DFT results

formula	system	functional	remark	⁷¹Ga QCC (C_Q) [MHz]	electric-field-gradient (EFG) asymmetry η
low-density amorphous structure of InGaZnO4 at 4.75 grams per cubic centimetre	Ga atom (bonded to 4 O; 3.73 Å from the defect) at interstitial H (charge +1; as a hydroxyl; nearest metals Zn at 2.6 Å, In at 2.6 Å, In at 2.7 Å, Ga at 3.3 Å and Ga at 3.6 Å)	r2SCAN	such values missed their lab check; a learned potential made the glass; includes a lasting rearrangement of the glass; the sign means little, as η is near 1	6.5	0.95